With PBEsol, we obtain for Ta3Si3CGe5 (#156) a calculated energy gap of 0.00 eV.